Simulation summary

| crystal | space group | system | theory | remark | result |
|---|---|---|---|---|---|
| InGa5TeSe5 | - | V_Ga (q = 0) (site 4 of 5) in a sheet, supercell size: 36 atoms, reference: pure elements | r²SCAN | - | E_form 3.21 eV |
| CsTaAs2O8 | C2/m | - | GGA-PBEsol | - | E_form -1.90 eV per atom |
| Mg5Rh6Bi | Cmmm | (010) slab, film thickness 13.2 Å | GGA-PBEsol | - | mean density of states in a window of roughly ±0.2 eV centred on E_F 0.462 states/eV per atom |
| Ag2CdSnS4 | I-42m | Bi_S, 1 of 16 replaced | r2SCAN+D3(BJ) | doubtful | total spin moment per cell 0.333 μB; highest spin magnetic moment among all atomic sites 0.100 μB |
| La2Cu3Ga6 | P-62m | (10-10) slab, film thickness 6.6 Å | r²SCAN | - | specific surface energy 1.24 J/m² |
| HfZr2Co3 | P-3m1 | (10-10) surface, 7.7 Å film | HSE | doubtful | net magnetic moment μ 0.40 μ_B/atom |
| YPdAl | Pnma | N_i (q = 0), supercell of 24 atoms | HSEsol | - | mean density of states in a window of roughly ±0.4 eV centred on E_F 0.362 states/eV per atom |
| MnCo2Ga3 | P4/mmm | (110) slab, film thickness 7.8 Å | GGA-PBEsol | - | average nearest-neighbor distance ⟨d_NN⟩ 2.440 Å; geometric slab thickness excluding atomic radii 6.339 Å; shortest interatomic contact 2.383 Å |
| Ba3Au4 | R-3 | V_Au (q = 0) (site 3 of 3), supercell of 28 atoms | r²SCAN | - | average outward movement of the atoms coordinating the defect site 0.039 Å; largest atomic shift in the host crystal 0.438 Å |
| SrYPt2P2 | P-3m1 | - | GGA-PBEsol | - | lowest zone-center optical phonon frequency (negative if imaginary) 67.82 1/cm |
| zinc metavanadate | Amm2 | v_O (q = 0) (1-fold site), supercell size: 36 atoms, reference: pure elements | r²SCAN | - | E_form 3.58 eV |
| ZrMoN2 | Pnma | C_N (next to 3 Mo and 3 Zr), 1 of 16 replaced | HSE | - | substitutional energy 0.86 eV |